Computed values

We ran r²SCAN+rVV10 on cubic Cu3TaTe4 (copper tantalum telluride) (space group P-43m, No. 215) and found that its crystal density is 7.12 g/cm3, its formation energy ΔEcp relative to the most competing phases is -70 meV per atom and its cohesion energy is 4.14 eV/atom.
When rhombohedral C3 Nb2 Ti2 (space group R-3m, No. 166) is calculated with r²SCAN, the crystal density is 6.36 g/cm3, the formation energy ΔEcp relative to the most competing phases is -5 meV per atom, the cohesion energy is 7.27 eV/atom and the DOS at EF is 0.21 per eV per atom.
We ran r²SCAN+rVV10 on tetragonal Li1 Mg1 O4 Sb1 (space group P4122, No. 91) (no spin) and found that its crystal density is 4.62 g/cm3 and its cohesion energy is 4.73 eV/atom.
We ran r²SCAN+rVV10 on tetragonal Mo2 Ta1 Ti2 (space group I4/mmm, No. 139) and found that its crystal density is 9.48 g/cm3, its formation energy ΔEcp relative to the most competing phases is 53 meV per atom, its cohesion energy is 6.12 eV/atom and its DOS at EF is 1.00 per eV per atom.
When tetragonal Al2 Nb3 (space group I4/mmm, No. 139) is calculated with r²SCAN, the crystal density is 6.45 g/cm3, the formation energy ΔEcp relative to the most competing phases is 146 meV per atom, the cohesion energy is 5.52 eV/atom and the DOS at EF is 0.82 per eV per atom.
When chalcopyrite cadmium germanium phosphide is calculated with r²SCAN, the crystal density is 4.57 g/cm3, the formation energy ΔEcp relative to the most competing phases is -18 meV per atom and the cohesion energy is 3.10 eV/atom. When it is measured, the density is 4.48 g/cm³ (chalcopyrite).
We ran r²SCAN on Hf2CoIn (space group Fm-3m) and found that its crystal density is 11.71 g/cm3, its formation energy ΔEcp relative to the most competing phases is 171 meV per atom, its cohesion energy is 5.13 eV/atom and its DOS at EF is 0.11 per eV per atom.
We ran r²SCAN on tetragonal O5 P1 V2 (space group I41/amd, No. 141) and found that its crystal density is 3.94 g/cm3, its formation energy ΔEcp relative to the most competing phases is -2 meV per atom, its cohesion energy is 5.91 eV/atom and its DOS at EF is 0.13 per eV per atom.
We ran r²SCAN on cubic CaTiF6 (calcium hexafluorotitanate) (space group Fm-3m, No. 225) and found that its crystal density is 2.40 g/cm3 and its cohesion energy is 5.42 eV/atom.
When rhombohedral Sr2NI (strontium nitride iodide) (space group R-3m, No. 166) is calculated with r²SCAN, the crystal density is 4.85 g/cm3, the formation energy ΔEcp relative to the most competing phases is -67 meV per atom and the cohesion energy is 3.71 eV/atom.
When α-lithium nitride is calculated with r²SCAN, the crystal density is 1.33 g/cm3, the formation energy ΔEcp relative to the most competing phases is -252 meV per atom and the cohesion energy is 2.83 eV/atom. In the lab, it shows a density of 1.27 g/cm³ (hexagonal, 298 K).
We ran r²SCAN on orthorhombic Fe5 Hf6 Tc1 (space group Immm, No. 71) and found that its crystal density is 12.85 g/cm3, its formation energy ΔEcp relative to the most competing phases is 62 meV per atom, its cohesion energy is 5.84 eV/atom and its DOS at EF is 0.22 per eV per atom.